Formula & Symmetry & Case & Theory & Remark & Result \\
\hline
hfac ligand decomposition on Rh(100) (hfac* → CF$_3$C(O)CC(CF$_3$)O* + H*) & - & hfac: hexafluoroacetylacetonate & RPBE//rev-vdW-DF2 & not checked against measurements & reaction energy at infinite separation of the adsorbed species -0.12 eV \\
one Ir ad-atom on Ir(111), θ_C = 1/4 & - & - & r²SCAN+rVV10 & the added element's arrangement is assumed & distance to the closest C atom at the transition state for the easiest surface hop 1.80 angstrom; perpendicular height at the transition state for the most favourable hop, referenced to the clean surface's highest atom 1.29 angstrom; net atomic charge from Bader analysis at the saddle of the easiest hop 0.21 e; size of the adatom's Hirshfeld spin moment at the activated state of the easiest hop 0.60 Bohr magnetons \\
bixbyite In$_2$O$_3$ & #206 & Ir dopant on an In site, on In bonded to 6 O at 2.18 Å on average, magnetization 2 μB per cell at charge +2 and 1 μB per cell at charge +1 & HISS & such values missed their lab check & vertical emission energy for radiative electron capture at charge state +2 1.16 eV; vertical electron photoionization energy of the defect in charge state +1 2.93 eV \\
θ-Al$_2$O$_3$ & #12 & Mg dopant on an Al site next to a Hf dopant on an Al site, charge -1, spin 1/2, on the Al site with 6 O at a mean 1.93 Å and the Al site with 6 O at a mean 1.93 Å, about C1 symmetry, nucleus: O with 2 Al at 1.75 to 1.82 Å and 1 Hf at 2.05 Å, 2.05 Å from the atom with the most spin & r²SCAN on HSE06 geometries & in a test radical the isotropic part was over 25% off the all-electron value & ¹⁷O Fermi contact term -39.0 MHz; uniaxial hyperfine constant b of the oxygen-17 nucleus (A∥ = a + 2b) -8.58 MHz \\
RuTi & #221 & vacancy-assisted Mg migration, substituting for Ti, as a complex with a vacant Ti site & r2SCAN & this method missed its lab check; may not be converged with the cell's size; an upper bound & activation energy for diffusion with a frozen-in vacancy concentration 2.88 eV \\
adsorbed Co monomer at a type-B step (triangular microfacet) on Zn(0001) & - & - & RPBE & the same calculation in r2SCAN+rVV10 missed its lab check on metal adatoms; the adatom is metastable, as it's lower once it enters or rearranges the surface & atomic adsorption energy at the ascending step edge, relative to the free atom (negative if bound) -2.921 eV \\
amorphous In-Ga-O with In:Ga = 1:2 & - & Ga atom (bonded to 4 O; 2.79 Å from the defect) at an O vacancy (charge 0; the missing O was bonded to 3 Ga; nearest metals Ga at 1.5 Å, In at 2.2 Å, Ga at 2.8 Å, Ga at 2.9 Å and Ga at 3.4 Å) & r2SCAN & such values missed their lab check; a learned potential made the glass & quadrupole interaction constant C_Q of the ⁷¹Ga nucleus 13.2 MHz; quadrupolar asymmetry parameter η$_Q$ 0.49 \\
ordered In$_{0.5}$Al$_{0.5}$P & #115 & As dopant on an Al site & HSE06 & - & As–P nearest-neighbour bond length for charge +2 2.36 angstrom; displacement of As from the lattice site in charge state +2 0.00 angstrom; As–P nearest-neighbour bond length for charge 0 2.51 angstrom; displacement of As from the lattice site in charge state 0 0.04 angstrom; As–P nearest-neighbour bond length for charge -1 2.51 angstrom; displacement of As from the lattice site in charge state -1 0.01 angstrom \\
α-cristobalite SiO2(101) with 4.9 single silanols per nm² & - & band of the O-H stretch of hydrogen-bonded OH bonded to Ge (the higher in wavenumber of 2 such; one mode per cell) at the reacting site before the step Ge-O-H* + HfCl4 → Ge-O-HfCl3* + HCl (earlier: GeCl4 binds at O-H and loses Cl as HCl, then H2O replaces the grafted group's Cl with OH, releasing HCl (three times)), 1.6 nm² cell & PBEsol & - & average length of the stretching bonds 0.996 angstrom \\
amorphous In-Zn-O with In:Zn = 1:3 & - & O atom (of a hydroxyl; neighbours Zn at 2.06 Å (which has 4 O), In at 2.16 Å (5 O), In at 2.30 Å (6 O); H at 1.019 Å; 1.02 Å from the defect) at interstitial H (charge +1; as a hydroxyl; nearest metals Zn at 2.3 Å, Zn at 2.4 Å, In at 2.6 Å, In at 2.8 Å and In at 2.9 Å) & HSE06 on r²SCAN geometries & such values missed their lab check; a learned potential made the glass; the sign means little, as η is near 1 & NQCC C_Q for ¹⁷O -3.33 MHz; quadrupolar asymmetry parameter η$_Q$ 0.91 \\
amorphous In-Zn oxide (In:Zn = 5:1) & - & O atom (bonded to 4 In; 3.17 Å from the defect) at an O vacancy holding two H (charge +2; as one H on metal and a hydroxyl; the missing O was bonded to 3 In; nearest metals In at 2.0 Å, In at 2.1 Å, In at 2.3 Å, Zn at 3.4 Å and In at 3.6 Å) & HSE06 on r²SCAN geometries & such values missed their lab check; a learned potential made the glass & NQCC C_Q for ¹⁷O 1.79 MHz \\
otherwise pristine AlAs(110) surface & - & reaction H* + H* → H2(g) (recombinative desorption) at two bonded surface atoms (Al-H and As-H), slab area 1.36 nm² per cell & rev-vdW-DF2//r²SCAN+rVV10 & not checked against measurements & reaction energy to the separated products 0.14 eV; reaction energy with the products still adsorbed 0.06 eV; energy of desorption of the volatile reaction product 0.08 eV \\